First-principles data

r2SCAN+SOC predicts that NbMoRhAl [P4mm] has a density of states within about 0.2 eV of the Fermi level of 0.803 states/eV per atom and a mean Fermi velocity of 2.854 10⁵ m/s.
r2SCAN meta-GGA gives B2 AuZn [Pm3̄m, No. 221] (uniaxial [111] strain of -0.5%) a density of states within about 0.2 eV of the Fermi level of 0.222 states/eV per atom, a mean Fermi velocity of 15.91 10⁵ m/s, a Drude plasma energy (mean over directions) of 9.751 eV, a Drude plasma energy (in the basal plane) of 9.728 eV, a Drude plasma energy (along c) of 9.796 eV and a resistivity times mean free path, ρλ (mean over directions) of 8.124 10⁻¹⁶ Ω m².
DFT-LDA gives CsCl-type CaPd (remark: doubtful: the k-mesh, or the interpolation on it, may be too coarse) a density of states within about 0.2 eV of the Fermi level of 0.390 states/eV per atom and a mean Fermi velocity of 6.030 10⁵ m/s.
PBEsol+SOC gives NaCl-type HfC a density of states within about 0.2 eV of the Fermi level of 0.137 states/eV per atom.
DFT-LDA gives MgLa [Pm-3m] (on the lattice of MgY) a density of states within about 0.2 eV of the Fermi level of 0.867 states/eV per atom, a mean Fermi velocity of 4.712 10⁵ m/s, a Drude plasma energy (mean over directions) of 4.845 eV and a resistivity times mean free path, ρλ (mean over directions) of 11.24 10⁻¹⁶ Ω m².
r2SCAN+SOC predicts that ZrNbC [R3m, No. 160] (constrained to the TiNbC lattice) has a density of states within about 0.2 eV of the Fermi level of 0.585 states/eV per atom and a mean Fermi velocity of 4.286 10⁵ m/s.
PBEsol+SOC predicts that TiNi [Cmcm, No. 63] (constrained to the ZrNi lattice) has a density of states within about 0.2 eV of the Fermi level of 0.967 states/eV per atom and a mean Fermi velocity of 2.110 10⁵ m/s.
LDA (VWN) predicts that hexagonal MgB₂ (uniaxial [112̄0] strain of -1%) has a density of states within about 0.2 eV of the Fermi level of 0.232 states/eV per atom and a mean Fermi velocity of 8.431 10⁵ m/s.
r2SCAN meta-GGA gives TaNbC₂ [P4̄m2, No. 115] a density of states within about 0.2 eV of the Fermi level of 0.376 states/eV per atom, a mean Fermi velocity of 6.563 10⁵ m/s, a shear modulus (Hill average) of 84.05 GPa, a Young's modulus (Hill average) of 224.3 GPa, an elastic constant C11 of 342.8 GPa and an elastic constant C12 of 161.1 GPa.
DFT (PBEsol) gives Nb₂RuC [P6₃/mmc, No. 194] a density of states within about 0.2 eV of the Fermi level of 0.620 states/eV per atom, a shear modulus (Hill average) of 86.15 GPa, a Young's modulus (Hill average) of 232.5 GPa, an elastic constant C11 of 390.6 GPa, an elastic constant C12 of 202.3 GPa and an elastic constant C13 of 166.3 GPa.
rSCAN predicts that TaNbB₂ [P6̄m2, No. 187] (constrained to the TaNbC₂ lattice) has a density of states within about 0.2 eV of the Fermi level of 0.131 states/eV per atom.
r2SCAN meta-GGA predicts that Li₃In₂ [R3̄m, No. 166] has a density of states within about 0.2 eV of the Fermi level of 0.197 states/eV per atom, a Drude plasma energy (mean over directions) of 5.582 eV, a Drude plasma energy (in the basal plane) of 5.934 eV, a Drude plasma energy (along c) of 4.800 eV, a resistivity times mean free path, ρλ (mean over directions) of 16.75 10⁻¹⁶ Ω m² and a resistivity times mean free path, ρλ (in the basal plane) of 14.91 10⁻¹⁶ Ω m².
DFT (PBEsol) gives Mo2TaWN2 [P4mm] a density of states within about 0.2 eV of the Fermi level of 0.347 states/eV per atom, a shear modulus (Hill average) of 167.3 GPa, a Young's modulus (Hill average) of 430.8 GPa, an elastic constant C11 of 563.3 GPa, an elastic constant C12 of 270.9 GPa and an elastic constant C13 of 211.0 GPa.
WC predicts that Ti₂AlC MAX phase [P6₃/mmc, No. 194] has a density of states within about 0.2 eV of the Fermi level of 0.335 states/eV per atom.
rev-vdW-DF2 gives hcp Zn [P6₃/mmc, No. 194] (remark: doubtful: it relaxed to a cell whose proportions differ from the given one's by over 8%) a density of states within about 0.2 eV of the Fermi level of 0.201 states/eV per atom and a mean Fermi velocity of 14.29 10⁵ m/s.
DFT (PBE) gives δ-AuSn [P63/mmc] (+1.6% biaxial strain in the (11-20) plane) a density of states within about 0.2 eV of the Fermi level of 0.338 states/eV per atom, a mean Fermi velocity of 11.32 10⁵ m/s, an energy relative to the unstrained cell of 3.158 meV/atom and a mean in-plane stress, positive in tension of 1.268 GPa.